With HSE12s, we obtain for a substitutional indium impurity at the gallium site (InGa) in tetragonal TiRhPdGa (No. 119) (1 in 8) an electronic DOS in a window of about ±0.4 eV centered on the Fermi energy of 0.236 states/eV per atom. With DFT (PBEsol), we obtain for triclinic ordered Pb<sub>4</sub>SnSe<sub>2.5</sub>Te<sub>2.5</sub> (No. 1) a cell length a of 4.412 Å, a b-axis length of 7.644 Å and a unit cell dimension c of 18.21 Å. Calculations on a neutral P vacancy in In2Al2N3P (Pm) (32-atom cell, from the pure elements) with PET-OMAD-S (machine-learned potential) yield a ΔE<sub>f</sub> of -1.27 eV. With r2SCAN meta-GGA, we obtain for Ca substituting for Sr (8-fold site) in Sr3PdP4 (Immm) (1 in 12) a substitutional energy of 0.21 eV. With r2SCAN meta-GGA, we obtain for tetragonal AuZn<sub>4</sub>Ga (No. 123) a cell length a of 3.452 Å, a unit cell dimension c of 7.800 Å, a calculated density of 9.440 g/cm3, an average distance from each atom to its closest neighbor of 2.583 Å and a min. internuclear distance of 2.557 Å. With MGGAC, we obtain for Ga substituting for Si in Pd2Si (Fm-3m) (1 in 8) an electronic DOS in a window of about ±0.4 eV centered on the Fermi energy of 0.425 states/eV per atom. Calculations on monoclinic Zr<sub>2</sub>CoNi (No. 11) with DFT-LDA yield an electronic DOS in a window of about ±0.4 eV centered on the Fermi energy of 0.820 states/eV per atom. Calculations on the (11-20) surface of SrLaAsS (R3m) (8.6 Å film) with HSE06 hybrid DFT yield an average distance from each atom to its closest neighbor of 2.861 Å, a slab thickness between the outermost nuclei of 6.705 Å and a min. internuclear distance of 2.809 Å. With DFT (PBEsol), we obtain for AgCuSb (P4/nmm) a lowest optical-branch frequency at the BZ center (negative for an imaginary mode) of 53.12 cm^-1. Calculations on tetragonal Hf<sub>5</sub>Fe<sub>4</sub>Pd (No. 123) with PET-OMat-S (machine-learned potential) yield an elastic stiffness c44 of 55.96 GPa, a Poisson's ratio (Voigt–Reuss–Hill average) of 0.323, a v<sub>L</sub> (polycrystal) of 4.363 km/s, a v<sub>t</sub> (polycrystal) of 2.229 km/s and a Debye temperature derived from elastic moduli of 295.2 K. Calculations on the (100) face of orthorhombic La<sub>2</sub>YNi (No. 62) (10.4 Å film) with HISS (remark: doubtful: it includes the strain energy of another functional's geometry) yield a surface energy γ of 1.05 J/m². Calculations on trigonal SrLa<sub>2</sub> (No. 164) with r2SCAN meta-GGA yield a cell length a of 3.903 Å, a unit cell dimension c of 9.796 Å, a calculated density of 4.696 g/cm3, an average distance from each atom to its closest neighbor of 3.733 Å and a min. internuclear distance of 3.649 Å. Calculations on a substitutional silicon impurity at the manganese site (SiMn) in C38-type manganese aluminum germanide (25% Si) with HSE06 hybrid DFT yield an electronic DOS in a window of about ±0.4 eV centered on the Fermi energy of 0.313 states/eV per atom, a spin polarization P close to the Fermi level of -5.34 %, a cell spin magnetic moment of 10.33 Bohr magnetons and a largest local spin magnetic moment μ<sub>spin</sub> of 3.868 Bohr magnetons. With r2SCAN meta-GGA, we obtain for the (100) face of monoclinic MgNi<sub>6</sub>In<sub>5</sub> (No. 12) (13.1 Å film) an E<sub>vac</sub> − E<sub>F</sub> of 4.59 eV. With DFT (PBEsol), we obtain for the (100) face of triclinic Pt<sub>4</sub>Cu<sub>5</sub>Al (No. 2) (8.4 Å film) a surface energy γ of 2.08 J/m². With rVV10, we obtain for the (101) face of tetragonal PbSnSe<sub>2</sub> (No. 129) (8.0 Å film) (remark: doubtful: it includes the strain energy of another functional's geometry) a surface energy γ of 0.47 J/m². With HSE06 hybrid DFT, we obtain for orthorhombic ordered MgMnTe<sub>1.5</sub>Se<sub>0.5</sub> (No. 42) (remark: not the ground state) a magnetic moment of 1.25 μB/atom. With PBEsol+DMFT, we obtain for a substitutional ruthenium impurity at the yttrium site (RuY) in B1 yttrium mononitride (25% Ru) a largest paramagnetic-state d-shell local moment at long times of 0.759 Bohr magnetons and a max. instantaneous d moment of 1.656 Bohr magnetons. Calculations on InAl2N3 (Cm) with DFT (PBEsol) yield a V/N of 12.0 Å^3/atom. With AM05, we obtain for a neutral carbon vacancy (VC) in tetragonal Al<sub>4</sub>CN<sub>2</sub>O (No. 121) (40-atom cell) a cell spin magnetic moment of 2 Bohr magnetons and a largest local spin magnetic moment μ<sub>spin</sub> of 0.076 Bohr magnetons. Calculations on a substitutional bromine impurity at the tellurium site (BrTe) (6-fold site) in orthorhombic BaYCuTe<sub>3</sub> (No. 63) (1 in 18) with DFT (PBEsol) yield a substitutional energy of -0.36 eV. With HSE06 hybrid DFT, we obtain for the (10-10) face of hexagonal WCo (No. 194) (12.4 Å film) an electronic DOS in a window of about ±0.2 eV centered on the Fermi energy of 0.456 states/eV per atom. With r2SCAN meta-GGA, we obtain for a substitutional yttrium impurity at the scandium site (YSc) (next to 12 Ga) in orthorhombic Sc<sub>3</sub>Cu<sub>2</sub>Ga<sub>9</sub> (No. 71) (16.7% Y) a cell length a of 4.022 Å, a b-axis length of 9.794 Å, a unit cell dimension c of 11.83 Å, a mean distance between the dopant and its 12 nearest neighbours of 3.105 Å and a volume change per atom of 1.482 %. Calculations on the (010) face of monoclinic NbVO<sub>5</sub> (No. 11) (9.2 Å film) with vdW-DF yield a CBM depth below vacuum of 5.01 eV. With HSE06+D3, we obtain for HfTiSnSe3S3 (Cm) a theoretical band gap of 0.97 eV. With DFT (PBEsol), we obtain for the (110) face of tetragonal ordered W<sub>0.625</sub>Mo<sub>0.375</sub> (No. 123) (8.9 Å film) an E<sub>vac</sub> − E<sub>F</sub> of 4.85 eV. Calculations on a substitutional cadmium impurity at the germanium site (CdGe) (6-fold site) in rhombohedral Al<sub>6</sub>Ge<sub>5</sub> (No. 167) (1 in 20) with r2SCAN meta-GGA yield a substitutional energy of 1.44 eV. Calculations on the (100) face of tetragonal Au<sub>3</sub>Cu (No. 139) (5.9 Å film) with DFT (PBEsol) yield a surface energy γ of 1.33 J/m². With BLYP, we obtain for a substitutional oxygen impurity at the nitrogen site (ON) in rhombohedral Ti<sub>4</sub>MoC<sub>4</sub>N (No. 166) (1 in 4) (remark: doubtful: it includes the strain energy of another functional's geometry) a substitutional energy of -2.09 eV. With DFT (PBEsol), we obtain for a substitutional zinc impurity at the aluminum site (ZnAl) in hexagonal AlB<sub>2</sub>N<sub>3</sub> (No. 186) (12.5% Zn) (remark: doubtful) a cell spin magnetic moment of 0.360 Bohr magnetons and a largest local spin magnetic moment μ<sub>spin</sub> of 0.065 Bohr magnetons. Calculations on the (11-20) face of rhombohedral Ti<sub>2</sub>PdN (No. 166) (4.4 Å film) with HSE06 hybrid DFT yield a theoretical band gap of 0.00 eV. Calculations on a substitutional zinc impurity at the nickel site (ZnNi) (site 2 of 3) in orthorhombic MnFe<sub>3</sub>PtNi<sub>3</sub> (No. 44) (8.33% Zn) with DFT (PBEsol) yield a cell length a of 3.583 Å, a b-axis length of 3.581 Å, a unit cell dimension c of 14.45 Å, a mean distance between the dopant and its 12 nearest neighbours of 2.536 Å and a volume change per atom of 0.945 %.